Simulation summary

With r2SCAN+U with the gap of HSE06, with independent particles, we obtain for Cu₂Mg(PO₄)₂ [#14] (gap: HSE06, wavelength: 248, period: 100, width: 30, height: 150) an optical constant n of the film at a wavelength of 248 nm of 1.75 and a thin-film extinction coefficient (k) at λ = 248 nm of 0.29.
Calculations on CuNiMnO4 [Imma] with Boltzmann equation in the hybrid HSE06 (remark: without scattering by spins, k-mesh untested) yield a max/min LTC anisotropy at room temperature (DFT-HSE06 + BTE) of 2.31, a lowest principal lattice thermal conductivity (LTC) at room temperature from an HSE06 phonon BTE calculation of 3.78 W/m·K and an orientation-averaged phonon thermal conductivity at room temperature calculated with the HSE06 hybrid functional of 5.9 W/m·K.